Computed values

Crystal, Space group, Case, Functional, Remark, Result
Si(110) covered with hydrogen except at the reacting site, -, "band of the Si-C stretch of CH3 bonded to Si (one mode per cell) at the reacting site after the step SiH3CH3(g) → SiH3* + CH3* (at two bonded surface atoms (bare Si and bare Si)), computational cell 1.3 nm² in area", DFT-PBEsol, the product may have lower forms, harmonic wavenumber 676 1/cm
MgO (magnesium oxide), "Fm-3m, #225", "Pt at the Mg position (Pt_Mg), spin magnetic moments of 1 and 2 μB in charge states +1 and 0, respectively", DD-r2SCAN, such values missed their lab check, "ΔE_rel at q = +1, initial geometry q = 0 1.74 eV; SHR in charge state +1, from the geometry of charge state 0 24; effective phonon energy ħΩ in charge state +1, along the +1/0 configuration coordinate 68 meV; ΔE_rel at q = 0, initial geometry q = +1 1.90 eV; SHR in charge state 0, from the geometry of charge state +1 28; effective phonon energy ħΩ in charge state 0, along the +1/0 configuration coordinate 65 meV"
In-Ga-O in the amorphous phase (In:Ga at. ratio 1:5), -, "O atom (bonded to 1 In and 2 Ga; 2.85 Å from the defect) (the lower in coupling of 2 such) at an O vacancy holding two H (charge +2; as one H on metal and a hydroxyl; the missing O was bonded to 3 Ga; nearest metals Ga at 1.9 Å, Ga at 1.9 Å, Ga at 3.1 Å, Ga at 3.8 Å and Ga at 3.9 Å)", DFT-r2SCAN, such values missed their lab check; a learned potential made the glass, C_Q(¹⁷O) 4.84 MHz; η (EFG) 0.85
cyclo[CH2CH2CH2CH2CH2]* + * → cyclo[CH2CH2CH2CH2CH]* + H* on CoSi2(110) (Co/Si-terminated), -, -, RPBE//rev-vdW-DF2, not checked against measurements, ΔrE for separately adsorbed species 0.46 eV
interfacial N-vacancy–H complex in the coherently strained Al0.25Ga0.75N/GaN(0001) heterostructure, -, "1.6 Å into the Al0.25Ga0.75N from interface 2, the N face, (000-1), of GaN against Al0.25Ga0.75N", DFT-HSE06, one site in one model; not checked against measurements, "H binding energy at fixed charge state q = +1 (free-atom reference, positive = bound) 1.35 eV; H binding energy at fixed charge state q = 0 (free-atom reference, positive = bound) 2.44 eV; energy gain on capture of a neutral H atom from vacuum (Fermi level at the GaN conduction-band minimum, positive if exothermic) 2.44 eV"
gas-phase formation of GaF3 and C2H6 from Ga(C2H5)F2 and HF by protonolysis, -, -, ωB97X-D3(BJ), -, molar reaction entropy ΔrS at T = 298 K and p = 1 bar -8.2 J/(mol K); reaction zero-point energy change ΔE_ZPE 6.2 kJ/mol
Mg_6 adsorbed on pristine rutile TiO2(110), -, "lowest-energy isomer identified, without surface reaction", rev-vdW-DF2, "the same calculation in r2SCAN+rVV10 missed its lab check; a larger cell may hold a lower, longer shape; rests on an intact structure that is metastable against reacting with the surface; the program warned about an electronic state; depends on the slab's thickness", E_(N−1) + E1 − EN (adsorbed clusters and isolated adatom) -0.75 eV
the gas-phase protolysis WCl5 + PH3 → W(PH2)Cl4 + HCl, -, -, r2SCAN-D4//ωB97X-D3(BJ), the same calculation in ωB97M-V missed its lab check on activation energies; strong spin-orbit coupling is left out, 298 K activation enthalpy for the doublet channel measured from the separated-reactant asymptote 58.9 kJ/mol
amorphous SiO2 with an areal OH density of 4.1 groups/nm², -, "reaction O-H* + O-GeCl3* → (O)2GeCl2* + HCl (later ligand exchange; following O-H* + GeCl4 → O-GeCl3* + HCl; the grafted Ge is bonded to one O of the surface), slab model with a 1.45 nm² lateral cell", r2SCAN+rVV10, this method missed its lab check on barriers; a higher saddle may lie on the way; one patch of a glass that a learned potential made, activation energy Ea 1.23 eV; barrier for the back reaction of the adsorbed products 0.81 eV
Ga-Zn-O in the amorphous phase (Ga:Zn at. ratio 1:2), -, "O atom (bonded to 2 Ga and 1 Zn at 1.84 to 1.98 Å), pristine, quenched model 7", DFT-r2SCAN, such values missed their lab check; a learned potential made the glass, C_Q(¹⁷O) 4.68 MHz; η (EFG) 0.42
"monoclinic HfO2, space group P21/c, doped with strontium (6.25% of cation sites) and containing 3.12% compensating oxygen vacancies", -, "+2% biaxial strain relative to the polar phase's (111) plane, lowest-energy orientation for this phase, one Hf30Sr2O62 SQS cell", DFT (LDA), not checked against measurements; the polar phase is strongly distorted, energy relative to the polar orthorhombic Pca2_1 film 20.5 meV per formula unit
rutile tin dioxide, "P42/mnm, #136", "Zn–Ga complex (Zn_Sn–Ga_Sn), charge -2, spin 1/2, about Cs symmetry, nucleus: Zn with 6 O at 2.04 to 2.29 Å, part of the defect, 2.29 Å from the atom with the most spin", DD-PBE0 on HSE06 geometries, -, eQV_zz/h (⁶⁷Zn) 10.5 MHz; local spin population from Voronoi analysis -0.003 electrons
a-InGaZnO (In:Ga:Zn = 3:2:1), -, "O atom (bonded to 2 In, 1 Ga and 1 Zn at 1.94 to 2.53 Å), pristine, quenched model 7", HSE06 on r2SCAN geometries, such values missed their lab check; a learned potential made the glass, C_Q(¹⁷O) 3.39 MHz
a shorted capacitor of polar (Pca21) ZrO2 (111) between Ru(0001) electrodes, -, "6 cation planes thick, hcp Ru strained to fit the film, abrupt single-domain model, polarization counted from cubic fluorite, polarized from bottom to top, with one O vacancy just under cation plane 2 from the bottom (by its place in the cubic fluorite), on a site that is threefold in the bulk, one per 46 Å², neutral cell", r2SCAN+rVV10, not checked against measurements; the defect may be spread over several sites, relaxed vacancy–Zr nearest-neighbor distance 2.12 Å; relaxed vacancy–O nearest-neighbor distance 1.53 Å
W (tungsten), "Im-3m, #229", "randomly distributed substitutional Ag on W sites, N_defects/N_sites = 3.0/100", r2SCAN on PBEsol geometries, -, density of states at the Fermi level 0.44 states/(eV atom)
NbN (niobium nitride), "P-6m2, #187", "Ca diffusing by the vacancy mechanism, on the Nb sublattice, in a pair with one Nb vacancy", DFT-r2SCAN, a structure wasn't relaxed in its final electronic state, "net atomic charge of Ca from Bader analysis, lowest-energy state 1.30 e; Ca magnetic moment in the lowest-energy configuration 0.11 μB; relaxation volume in the lowest-energy state -0.6 Å³; nearest calcium-nitrogen separation in the lowest-energy state 2.27 Å; nearest calcium-niobium separation in the lowest-energy state 2.87 Å"
IrO2 (iridium oxide), "P42/mnm, #136", "Fe diffusing by the vacancy mechanism, on the Ir sublattice, in a pair with one Ir vacancy", RPBE on r2SCAN geometries, the same calculation in r2SCAN missed its lab check; a saddle isn't fully relaxed; a lower path may be missing, Ea for diffusion at constant cv 3.81 eV
HfO2 (hafnium oxide), -, "Hf knock-on, monoclinic baddeleyite, a < b < c, β = 99°, bonded to 7 O, 192-atom supercell at 0 K, recoil about 3° off a bond axis, pointing towards that neighbour, 3° from pointing at a bonded neighbour, 112° from the c axis, impact parameter 0.2 Å to the O atom 2.0 Å ahead", r2SCAN molecular dynamics, this method missed its lab check in oxides; from the kinematics of one head-on collision with a free atom, threshold H ion energy for any lasting displacement damage 2200 eV; threshold He ion energy for any lasting displacement damage 572 eV; threshold B ion energy for any lasting displacement damage 228 eV; threshold F ion energy for any lasting displacement damage 141 eV; threshold Ar ion energy for any lasting displacement damage 82.1 eV; threshold As ion energy for any lasting displacement damage 58.9 eV
clean (100) surface of germanium with p(2×2) ordering of buckled dimers, -, "N atom (in C2H6N; bonded to 2 C, and to Ge of the surface) of reacted Ta(NMe2)5 (split into C8H24N4Ta (on Ge) and C2H6N (on Ge)), 0.78 nm⁻² coverage", PBEsol ΔSCF on r2SCAN+rVV10 geometries, "its lab check passed, but had no case like this; other products may be lower", "N 1s binding energy (referenced to the vacuum level of the adsorbate-free surface, calibrated to one measured line) 402.63 eV"
beta-silicon nitride, -, "Re at the Si position (Re_Si), charge +1, spin 1, about Cs symmetry, nucleus: Si with 4 N at 1.71 to 1.76 Å, 2.93 Å from the atom with the most spin", PBEsol on HSE06 geometries, the isotropic part lacks core polarization, isotropic hyperfine constant a(²⁹Si) -23.1 MHz; anisotropic part b of the silicon-29 hyperfine interaction (where A∥ = a + 2b) -1.30 MHz
O vacancy near the monoclinic-ZrO2(001)/amorphous-SiO2 interface, -, "0.6 Å into the amorphous SiO2 from interface 2, at a site bonded to 1 Si + 1 Zr, Fermi level at the VBM of monoclinic ZrO2, against O2 molecules", HISS, one site in one model; not checked against measurements, defect formation energy in charge state +1 2.02 eV; defect formation energy in charge state 0 5.92 eV; defect formation energy in charge state -1 11.60 eV; defect formation energy in charge state -2 17.97 eV
H3PO4-promoted Si–O bond cleavage by water in the tin silicate cluster Si(OH)3-OSn(OH)3 in aqueous solution, -, "3 additional explicit water molecules, 1 M etchant, associative mechanism", ωB97M-V/C-PCM//B3LYP-D4, "this method missed its lab check; the change with temperature is unreliable; the metal has fewer neighbors than in many solids, so may react far more easily than its film; the metal may hold too few waters; forms with a further bridge, which can be much lower, were left out", base-10 logarithm of the per-bond Eyring rate in s⁻¹ at 80 °C and an etchant concentration of 1 mol L⁻¹ 1.2; base-10 logarithm of the per-bond Eyring rate in s⁻¹ at 160 °C and an etchant concentration of 1 mol L⁻¹ 3.2
the gas-phase insertion Ti(CH3)Cl3 + SiF2 → Ti(SiClF2)(CH3)Cl2, -, -, ωB97X-D3(BJ), -, activation entropy ΔS‡ at 298 K and 1 bar for the singlet pathway from isolated reactants -165.5 J/(mol K); zero-point energy correction to the activation enthalpy from separated reactants (singlet pathway) 3.7 kJ/mol
surface reaction RuCl4* + AlCl2* ⟶ AlCl3* + RuCl3* on the Al/Ru-terminated RuAl(110) slab, -, -, harmonic transition-state theory on rev-vdW-DF2, "this method missed its lab check on barriers; close to its periodic image, so may depend on the cell's size; the saddle is only one stage's, and another may be higher; DFT didn't follow the whole path", "lg(kf/s⁻¹) at 200 °C, site-normalised, unit coverages 5.0; lg(kf/s⁻¹) at 300 °C, site-normalised, unit coverages 6.4; lg(kf/s⁻¹) at 400 °C, site-normalised, unit coverages 7.5; log10(k_rev/s⁻¹) at 300 °C, per site at unit coverages 8.4"